formula; case; method; remark; result
clean (110) surface of tungsten; "reaction PhPO3H2 → C6H6O3P* + H* (by O-H scission; PhPO3H2 = phenylphosphonic acid), 1.13 nm² cell"; r2SCAN+rVV10; this method missed its lab check on barriers; "activation energy Ea referenced to the adsorbed state 0.09 eV; ETS − E(separated reactants) -4.36 eV"
H-covered Si(001)-2×1 with unrebonded SB steps; reaction H* + H* → H2(g) (recombinative desorption) at two neighbouring atoms of a step's edge (Si-H and Ge-H), 4.73 nm² cell; r2SCAN+rVV10; "this method missed its lab check on barriers; a spin crossing wasn't calculated; a state with two lone dangling bonds may have a lower, spin-polarized form"; "activation energy 2.21 eV; reverse barrier from the adsorbed products 0.01 eV"